Al2 Co1 Cu1 (P4/mmm, no. 123) by DFT-PBEsol -> density of states N(E) averaged over approximately E_F ± 0.2 eV 0.479 states/eV per atom, ⟨v_F⟩ 4.639 10⁵ m/s, spin polarisation of the electronic states near the Fermi level 1.69 %, maximum local spin moment 0.301 μB
Bi1 Hf2 K1 O6 (P4/mmm, no. 123) by DFT-PBEsol -> CBM effective mass 0.44 mₑ
Al2 In1 P3 (P3m1, no. 156), under biaxial strain of -3.6% in the (0001) plane by DFT-PBE -> hole effective mass m_h* harmonically averaged over directions 0.321 mₑ, elastic strain energy 31.18 meV/atom, average in-plane stress (tensile positive) -6.339 GPa
alpha-FeSO4 (Cmcm), spins alternating (001) planes by DFT-PBE -> maximum local spin moment 3.309 μB, E − E_FM (reference started ferromagnetic) -8.09 meV per Fe atom; vs expt.: FeSO4 (orthorhombic, Cmcm): ordered moment 4.1 μB (for Fe, 4.2 K)
SrAl2HfO6 (P4/mmm) by MS2 -> calculated energy band gap 2.32 eV
Ge2 Sn1 (P6/mmm, no. 191) by DFT-PBE -> volume 22.1 Å³ per atom
Ba1 O6 V3 (R3m, no. 160) by PBE+U -> calculated lowest unoccupied minus highest occupied band energy on the Brillouin-zone sampling grid (can exceed the band gap, 0 if smaller than 0.1 eV) 0.00 eV
Nb1 Si6 Ta2 (C222, no. 21), under biaxial strain of +1% in the (001) plane by PET-OMat-S (machine-learned potential) -> elastic strain energy 3.183 meV/atom, average in-plane stress (tensile positive) 3.388 GPa
Ce1 Co2 La1 Si2 (P4mm, no. 99), under biaxial strain of +0.5% in the (001) plane by DFT-PBE -> magnetization M 0.24 Bohr magnetons per atom
hcp Ru (P63/mmc), -0.8% biaxial strain in the (10-10) plane by PET-OMat-S (machine-learned potential) -> elastic strain energy 3.356 meV/atom, average in-plane stress (tensile positive) -5.060 GPa
Hf2WPtSi4 (Pm), on the lattice of Ti2WPtSi4 by DFT-PBE -> calculated energy band gap 0.00 eV
Nb1 O6 Sn1 Sr2 (P4/mmm, no. 123) by DFT-r2SCAN -> E_form -2.75 eV per atom